{"compound": "diffusion of indium along the Σ3 (111)[1-10] symmetrical tilt grain boundary in face-centered cubic copper", "method": "DFT-r2SCAN", "remark": "this method missed its lab check", "energy barrier for migration along [1-10] of the pair formed by In on a Cu site and a Cu vacancy [eV]": 0.81, "energy barrier for migration along [11-2] of the pair formed by In on a Cu site and a Cu vacancy [eV]": 0.81}